Calculated properties

AlInSe₄ (space group C2/m) was studied in r2SCAN+rVV10 (remark: doubtful: the cell and its end members may not have kept one structure), where its ΔH_mix relative to InSe₂ (C2/m) and AlSe₂ (C2/m) equals 20.81 meV/atom.

Al₃InSe₈ (space group Cm) was studied in PET-OMat-S+D3(BJ) (machine-learned potential) (remark: doubtful: the cell and its end members may not have kept one structure), where its ΔH_mix relative to InSe₂ (C2/m) and AlSe₂ (C2/m) equals 19.84 meV/atom.

Within r2SCAN+D3(BJ), AlIn₃Se₈ (space group Cm) (remark: doubtful: the cell and its end members may not have kept one structure) is found to have a ΔH_mix relative to InSe₂ (C2/m) and AlSe₂ (C2/m) of 16.75 meV/atom.